Computed values

r²SCAN+rVV10 predicts that HfTaPb5Te (hafnium tantalum lead telluride) [Pmmn] has a largest plasma energy ħω_p along any direction of 5.81 eV and a difference between the maximum and minimum plasma frequencies of 4.59 eV.
r²SCAN+rVV10 gives Sr2InN (strontium indium nitride) [Cmcm] a largest plasma energy ħω_p along any direction of 3.58 eV and a difference between the maximum and minimum plasma frequencies of 2.77 eV.
r²SCAN+rVV10 gives the Li-Pd-Pt compound Li2PdPt [Pnnm] a largest plasma energy ħω_p along any direction of 8.04 eV and a difference between the maximum and minimum plasma frequencies of 4.81 eV.
r²SCAN+rVV10 predicts that YGaI [P-3m1] has a largest plasma energy ħω_p along any direction of 1.44 eV and a ratio of the second-smallest to the smallest plasma frequency of 2.0.
r²SCAN+rVV10 predicts that AgMo6Se8 [R-3] has a largest plasma energy ħω_p along any direction of 1.48 eV and a difference between the maximum and minimum plasma frequencies of 0.02 eV.
r²SCAN+rVV10 predicts that KHf2S4 (potassium hafnium sulfide) [P2/m] has a largest plasma energy ħω_p along any direction of 3.75 eV and a difference between the maximum and minimum plasma frequencies of 3.14 eV.